First-principles data

DFT-PBEsol gives Ba4Bi3 (space group I-43d) (-1.5% biaxial strain in the (111) plane) a strain energy per atom of 2.784 meV/atom and a mean in-plane stress (negative in compression) of -0.675 GPa.